First-principles data

Formula; Space group; System; Theory; Result; expt.
Th3P2N2; R-3m; -; rev-vdW-DF2; magnetic moment per atom 0.0 μB per atom; -
Ni₇ZnAs₂; I4/mmm; -; r2SCAN; "width of the photon-energy interval showing hyperbolic behaviour 0.00 eV; C* (CIE L*C*h) 7; L* value 82; colour coordinate a* 0.00; CIE b* 7; lowest plasma energy ħω_p over all polarisations 3.78 eV"; -
PrFe₄B₄; P4₂/n; -; r2SCAN+DMFT at 600 K with a fixed double counting, paramagnetic, from the conductivity under 0.5 eV; plasma energy from the DMFT conductivity integrated up to 0.5 eV 2.69 eV; -
SnP2S6; R3; -; r2SCAN+rVV10; atomic volume 23 A^3/atom; -
BaCa2Si3O9; P-1; -; r2SCAN; enthalpy of formation -3.3 eV atom⁻¹; -
Ag2HgGeS4; I-42m; (001) surface; r2SCAN; ionization energy 5.3 eV; -
AcMg₄Tl₂; P4₂/mnm; -; r2SCAN; enthalpy of formation -0.2 eV atom⁻¹; -
MgZrN₂; I4₁/amd; -; TASK; calculated Eg^dir − Eg (TASK) 0.00 eV; -
defect chalcopyrite ZnAl₂Se₄; -; -; r2SCAN+rVV10; "mass density 4.35 g/cm³; energy above the lowest-energy combination of other phases -28 meV per atom; energy of cohesion 3.83 eV atom⁻¹"; density 4.37 g/cm³ (direct experimental density, not x-ray)
Zr₂Sb; I4/mmm; (112) facet; r2SCAN; surface energy 1.3 J/m2; -
NiIrSi; Pnma; (112) surface, no spin; r2SCAN; work function φ 5.0 eV; -
LiCaAl3N4; I41/a; (110) surface; r2SCAN; surface energy 1.9 J/m2; -